optB88-vdW on rev-vdW-DF2 geometries predicts that an ordered monolayer of the phosphonic acid C4H11O3P (R-PO(OH)2 → RPO3H* + ½ H2, R = butyl) on bare WC(0001), ending in W (areal density 3.42 nm⁻², 1-molecule supercell) (remark: not checked against measurements; noisy by about 0.05 eV) has a work function of the uncoated surface of 5.07 eV.
HSE06 on r2SCAN geometries gives an In atom (bonded to 6 O at 2.11 to 2.40 Å) in a-InZnO (In:Zn = 1:1) (melt-quench model no. 5, without defects) (remark: such values missed their lab check, which had only other elements; a learned potential made the glass) a quadrupole coupling C_Q of ¹¹⁵In of -218 MHz.
r2SCAN on HSE06 geometries gives yttrium substituting for hafnium in ordered Hf$_{0.5}$Zr$_{0.5}$O$_2$ (Pc) (polar orthorhombic phase, Hf and Zr in alternate (001) planes, charge 0, spin 1/2, about C1 symmetry, nucleus: Hf with 7 O at 2.09 to 2.21 Å, 2.13 Å from the atom with the most spin) (remark: a lower, rearranged state exists; the defect's images may have set the spin's place) a net spin on the atom (in its Voronoi cell) of -0.010 electrons.
r2SCAN molecular dynamics gives a recoiling W atom in WSe$_2$ (tungsten diselenide) (2H polytype, bonded to 6 Se, 150-atom cell at 0 K, r2SCAN+rVV10 lattice, recoil about 3° off [10-10] and 65° from a bonded neighbour, impact parameter 1.5 Å to the W atom 2.9 Å ahead, single trajectory at 29.7 eV recoil energy) a number of vacant Se sites left of 0.00, a number of vacant W sites left of 1, a number of atoms left out of place (interstitial, shifted or on another element's site) of 2, a number of atoms that took a like atom's site of 0.00 and a final distance of the struck atom from its site of 2.8 Å.
HISS predicts that substitutional O on an As site near the Al$_2$O$_3$/In$_{0.5}$Ga$_{0.5}$As(001) interface with As-terminated In$_{0.5}$Ga$_{0.5}$As (9.4 Å into the In0.5Ga0.5As from interface 2, the lower As-terminated (001) face of In0.5Ga0.5As against Al2O3, at a site bonded to 2 Ga + 2 In, Fermi level at the VBM of In0.5Ga0.5As, against O2 molecules and grey As) (remark: one site in one model; not checked against measurements) has a formation energy (charge +1) of -1.02 eV, a formation energy (charge 0) of 0.04 eV and a formation energy (charge -1) of 0.84 eV.
optB88-vdW//rev-vdW-DF2 predicts that the reaction Co(acac)2(g) + 9/5 SiH4(g) → Co(s) + 9/5 SiH3OC(CH3)(CHC(CH3)(O))(g) + 1/5 CO2(g) + 4/5 CH4(g) (acac: acetylacetonate) (remark: this method missed its lab check, putting depositions too far uphill) has an electronic reaction energy of -1.59 eV, a reaction free energy with each gas at 1 bar (200 °C) of -1.61 eV, a reaction free energy with each gas at 1 bar (300 °C) of -1.65 eV and a reaction free energy with each gas at 1 bar (400 °C) of -1.69 eV.
HSE06 ΔSCF on r2SCAN geometries predicts that a Zn atom (neighbours O at 1.97, 2.02 and 2.04 Å; H at 1.70 Å; nearest metal Zn at 2.99 Å; 1.7 Å from the defect) at two interstitial H from a split H2 (charge 0; as one H on metal and a hydroxyl; the metals nearest to either H are Zn at 1.7 Å, Zn at 1.8 Å, Zn at 2.2 Å, In at 2.6 Å and In at 2.8 Å) in amorphous In-Ga-Zn oxide (In:Ga:Zn = 2:1:3) (remark: not checked against measurements; a learned potential made the glass) has a core-level Zn 2p binding-energy shift (relative to its element's mean in the defect-free film) of 0.15 eV.
optB88-vdW//rev-vdW-DF2 gives the reaction Ru(Me-amd)2(CO)2* + O* → Ru(CH3NC(CH3)NCH2)(Me-amd)(CO)2* + OH* on Ru(0001) precovered with 5.0 O per nm² (1.59 nm² cell, Me-amd: N,N'-dimethylacetamidinate) (remark: the same calculation in rev-vdW-DF2 missed its lab check on clean surfaces' barriers; the clean surface was searched harder than the layer; the clean surface's cell may differ in width) an energy of the transition state less that on the clean surface, both relative to the gas of 1.50 eV.
r2SCAN+rVV10 predicts that an unsupported w-ZnO(0001) film (P6_3mc, 6 cation layers) (adsorption of OH⁻ at the positive polar face and H⁺ at the opposite face, each at an areal density of 3 per 36 Å², 2×2 cell) (remark: not checked against measurements) has an effective coordination number in cation layer 1 (counted from the polarization's positive face) of 5.1, an effective coordination number in cation layer 2 (counted from the polarization's positive face) of 3.9, an effective coordination number in cation layer 3 (counted from the polarization's positive face) of 3.9, an effective coordination number in cation layer 4 (counted from the polarization's positive face) of 3.9, an effective coordination number in cation layer 5 (counted from the polarization's positive face) of 3.9 and an effective coordination number in cation layer 6 (counted from the polarization's positive face) of 3.8.
r²SCAN gives interstitially incorporated Be in amorphous W$_{39}$Si$_{23}$N$_{38}$ (initially placed in the largest voids and relaxed, averaged over sites) (remark: a learned potential made the glass) a magnetic moment of Be (at the easiest hop's saddle) of 0 μB and a distance from Be to its nearest atom (at the easiest hop's saddle) of 1.63 Å.
DD-RSH-CAM predicts that gadolinium substituting for hafnium in o-hafnium oxide (Pca2$_1$) (remark: this method missed its lab check; 4f levels left out) has a transition level below conduction band (+1/-1) of 5.73 eV.
HSE06 on r2SCAN geometries gives an O atom (bonded to 2 In and 2 Zn; 3.12 Å from the defect) at an O vacancy with one H 3.7 Å away (charge -1; as H on metal; the missing O was bonded to 1 In and 2 Zn; the metals nearest to the vacant site are Zn at 1.7 Å, In at 1.8 Å, Zn at 1.8 Å, Zn at 3.0 Å and In at 3.4 Å) in a-InZnO (In:Zn = 2:1) (remark: such values missed their lab check; a learned potential made the glass; it may ionize in a larger cell; metals trap two of the electrons, and in HSE06 such forms are almost never as stable as charge +1) a quadrupole coupling C_Q of ¹⁷O of -1.85 MHz.
HSE predicts that Mg on B's site beside a vacancy of N in free-standing monolayer h-BN (remark: such values missed their lab check) has a transition level above valence band (+1/0) of -0.12 eV, a transition level relative to the vacuum level (+1/0) of -6.69 eV, a transition level above valence band (0/-1) of 4.46 eV and a transition level relative to the vacuum level (0/-1) of -2.10 eV.
HSE06 ΔSCF on r2SCAN+rVV10 geometries gives an N atom (bonded to 2 C and Hf; one of 4 alike) of intact adsorbed Hf(NEtMe)4 on Si(100)-(2×1), with one OH and one H on each dimer, and every OH on the same side of the row (coverage 0.42 per nm²) (remark: not checked against measurements; the surface is metastable, as it has a lower form; at best metastable, as a reacted form is lower) a core-level N 1s binding-energy shift (relative to N bonded to 2 C and Hf in gaseous Hf(NEtMe)4) of -0.44 eV.
HSE06 ΔSCF on r2SCAN+rVV10 geometries predicts that a surface O atom (bonded to 2 Ga, and to Ga of the adsorbate; 1.8 Å below the adsorbate-free surface's top heavy atom) beside the adsorbed product of the step O-GaEt2* + N2O → O-GaEt(OEt)* + N2 (earlier: GaEt3 binds at O-H and loses Et as C2H6) on hydroxylated β-Ga$_2$O$_3$(010) at a terminal OH coverage of 5.8 nm⁻² and a bridging OH coverage of 5.8 nm⁻² (coverage = 0.73/nm2) (remark: its lab check passed, but had no case like this; the product may have lower forms) has a core-level O 1s binding energy (from the vacuum level of the adsorbate-free surface, calibrated to one measured line) of 536.21 eV and a core-level O 1s binding-energy shift (relative to the substrate's own line) of 0.46 eV.
GGA-PBEsol predicts that Zr on Ta's site at the ⟨100⟩ edge dislocation in Ta (tantalum) (Im-3m) (dislocation with b = ⟨100⟩ lying along ⟨011⟩ in the (011) slip plane, defect–image distance 9.3 Å along the line) has a distance from Zr to its nearest atom (at the core) of 2.68 Å, a Löwdin charge of Zr (at the core) of 0.14 e, a distance of its best site from the core's centre of 1.5 Å and an excess Voronoi volume of its best site in the clean core of 23.6 %.
HSE06 ΔSCF on HSE06+D3(BJ) geometries gives a Hf atom (bonded to 6 O at 1.94 to 2.55 Å; 1.9 Å from the defect's centre; 2.4 Å into the amorphous HfO2 from the interface) at an O vacancy (charge 0; 4.2 Å into the amorphous HfO2 from the interface) in a stack of a-HfO$_2$ on monolayer WSe$_2$ (remark: atoms' shifts narrowly missed their lab check; one small model of the interface; the frozen core made Hf's shifts 21% too large in test molecules) a core-level Hf 4f binding-energy shift (relative to the same atom without the defect) of -0.54 eV.
r²SCAN predicts that an O atom (bonded to 3 In; to 4 In without the defect; 2.37 Å from the defect) (the lower in shift of 2 such) at interstitial H (charge -1; as a hydroxyl; nearest metals In at 2.4 Å, In at 2.6 Å, In at 2.8 Å, In at 2.8 Å and In at 3.5 Å) in a-InGaO (In:Ga = 3:1) (remark: not checked against measurements; a learned potential made the glass; it may ionize in a larger cell; metals trap two of the electrons, and in HSE06 such forms are almost never as stable as charge +1; includes a lasting rearrangement of the glass; without the cell's charged background, about 0.2 eV higher per unit of positive charge; with the core hole its sign may differ) has an initial-state O 1s binding-energy shift (relative to its element's mean in the defect-free film) of -0.72 eV and an initial-state O 1s binding-energy shift (relative to the same atom without the defect) of -0.84 eV.
r²SCAN gives an O atom (neighbours Ga at 1.83 Å (which has 4 O), In at 2.10 Å (2 O), In at 2.12 Å (6 O); 3.21 Å from the defect) at an O vacancy holding one H (charge 0; as H on metal; the missing O was bonded to 1 In, 1 Ga and 1 Zn; nearest metals Ga at 1.7 Å, Zn at 1.9 Å, In at 2.5 Å, In at 3.7 Å and In at 3.9 Å) in amorphous In-Ga-Zn oxide (In:Ga:Zn = 2:1:1) (remark: a learned potential made the glass; it may ionize in a larger cell; this form is never the stable one in HSE06) a net s spin on the atom (in its PAW sphere) of 0.006 electrons and a net p spin on the atom (in its PAW sphere) of 0.038 electrons.
r²SCAN predicts that interstitial Co at the 30° Shockley partial in Ge (germanium) (Fd-3m) (Burgers vector 1/6⟨112⟩, line along ⟨110⟩, glide plane (111), core structure: glide set, with its core atoms paired along the line, one defect per 16.1 Å of line) has a distance from Co to its nearest atom (in the bulk, charge +1) of 2.52 Å, a Löwdin charge of Co (in the bulk, charge +1) of 0.80 e and a Hirshfeld moment of Co (in the bulk, charge +1) of 1.75 μB.
PBE0-D3(BJ)//ωB97X-D3(BJ) predicts that the gas-phase reaction Mo(MeCp)(CO)(NO) + Si(OH)(CH3)(OSiH3)2 → MoH(OSi(CH3)(OSiH3)2)(MeCp)(CO)(NO) (second reactant: a molecular model of a silanol beside a methyl; surface modeled: a low-k organosilicate) (remark: not checked against measurements; the path may end in a higher isomer of the product) has a reaction enthalpy at 298 K of -121.1 kJ/mol.
r2SCAN+rVV10 gives the reaction P=O + HCl → P(Cl)-OH of one molecule with one P=O bond in borophosphosilicate glass (Si$_{28}$B$_6$P$_4$O$_{75}$, B:P:Si = 3:2:14) (one typical 1.45 Å bond, attacked P center with r_P–O = 1.45/1.57/1.57/1.58 Å, O of P=O coordinated by 1 P) (remark: the glass is a bond-switching model) a calculated gap of the cell at Γ (before the molecule comes) of 5.71 eV, a calculated gap of the cell at Γ (with the molecule beside it, before it reacts) of 5.72 eV, a calculated gap of the cell at Γ (at the transition state) of 5.25 eV and a calculated gap of the cell at Γ (in the product) of 5.27 eV.
GGA-PBEsol predicts that an AlGaSSe$_2$ monolayer of the α-In$_2$Se$_3$ structure type, stacked Se-Al-S-Ga-Se upward from the bottom (reversed state with the fourfold cation uppermost, in-plane lattice held at the polar value, polar state having the fourfold cation beneath) (remark: not checked against measurements) has an energy relative to the polar form of -375.90 meV per 5-atom cell and an electrostatic potential step (vacuum above minus below) of 1.830 V.
r²SCAN predicts that Cl diffusion along the Σ5 (210)[001] symmetric tilt grain boundary in fcc Cu (remark: this method missed its lab check; may depend on the cell's width) has an activation energy in the easiest direction minus the bulk's of -0.44 eV and an activation energy in the easiest direction minus the bulk's, plus the segregation energy of -1.81 eV.
r2SCAN on HSE06 geometries predicts that the nitrogen-carbon pair ($\mathrm{N_{C}}$–$\mathrm{C_{Si}}$) in 4H-silicon carbide (4H polytype, charge 0, spin 1/2, on the hexagonal site of C and the quasi-cubic site of Si, about Cs symmetry, nucleus: C with 1 C at 1.57 Å and 3 Si at 1.90 to 1.95 Å, 1.57 Å from the atom with the most spin, mean of 2 alike) (remark: in a test radical the isotropic part was over 25% off the all-electron value) has an isotropic ¹³C hyperfine coupling a of -17.6 MHz and an axial ¹³C hyperfine coupling b (A∥ = a + 2b) of 1.87 MHz.
DD-r2SCAN predicts that the hydrogen-zinc pair ($\mathrm{H_{i}}$–$\mathrm{Zn_{Al}}$) in α-alumina (R-3c) (total magnetic moment 1 μB for q = -1 and 0 μB for q = -2) (remark: one charge is never the lowest (negative U); the pair isn't bound at some charges; such values missed their lab check) has an emission width at 0 K (electron capture at charge -1) of 0.81 eV and an emission width at 0 K (hole capture at charge -2) of 0.81 eV.
r2SCAN ΔSCF predicts that an O atom (bonded to 4 Hf at 2.12 to 2.21 Å; 2.6 Å from the defect's centre; 4.6 Å into the monoclinic HfO2(001) from the electrode's outer plane) at an O vacancy (2.0 Å into the monoclinic HfO2(001) from the electrode's outer plane) in a stack of TaN–monoclinic HfO$_2$–TaN junction with all three layers (001)-oriented (remark: atoms' shifts narrowly missed their lab check; one small model of the interface; the stack has a lower, rebuilt form; atoms move off their sites) has a core-level O 1s binding-energy shift (relative to the same atom without the defect) of -0.06 eV.
harmonic transition-state theory on rev-vdW-DF2 predicts that the reaction Rh(acac)(cod)* → Rh(CH3C(O)CHC(CH2)O)(cod)* + H* on Rh(211) precovered with 1.1 acac per nm² (1.78 nm² cell, acac: acetylacetonate, cod: 1,5-cyclooctadiene) (remark: this method missed its lab check on clean surfaces' barriers; may be too fast, as any rise to the separated fragments isn't counted) has a log10 of the forward rate constant in s⁻¹ (200 °C) of 10.0, a log10 of the forward rate constant in s⁻¹ (300 °C) of 10.4, a log10 of the forward rate constant in s⁻¹ (400 °C) of 10.8 and a log10 of the reaction probability per collision from the gas (300 °C, if the layer doesn't block it) of 0.0.
r2SCAN+rVV10//rev-vdW-DF2 predicts that C$_2$H$_2$* + O* → CHC* + OH* on Ir(100) (remark: not checked against measurements) has a reaction energy (each species adsorbed separately) of 0.09 eV.
GGA-PBEsol gives Zn-Ge co-doped wurtzite AlN with 16.7% Zn and 16.7% Ge on the cation sites (cell relaxed to zero stress, single Al$_{32}$Zn$_8$Ge$_8$N$_{48}$ SQS, all units switched together via the layered hexagonal phase) (remark: not checked against measurements) a switching barrier of 299.0 meV per formula unit, an energy of the reversed state relative to the start, with the dopants left in place of -2.8 meV per formula unit and a spontaneous polarization (half the charge switched along c) of 135.3 μC/cm².
r2SCAN+rVV10 gives a free-standing (10-10) film of 4 cation layers cut from hexagonal (P-3m1) La$_2$O$_3$ (indices based on a 3.9 × 3.9 × 6.1 Å unit cell, 2×1 supercell, coverage of 5 H$_2$O per 48 Å² on each side) (remark: not checked against measurements) a change from the bulk in the spacing between cation layers 1 and 2 (counted from the surface, mean of both faces) of 2.6 % and a change from the bulk in the spacing between cation layers 2 and 3 (counted from the surface, mean of both faces) of 0.3 %.
r2SCAN-D4//ωB97X-D3(BJ) predicts that the reactant complex of the gas-phase silylation Hf(N(CH3)2)3Cp + SiH4 → Hf(N(CH3)2)2(SiH3)Cp + HN(CH3)2 (multiplicity = 1) (remark: not checked against measurements) has an enthalpy at 298 K relative to the separated reactants of -3.4 kJ/mol.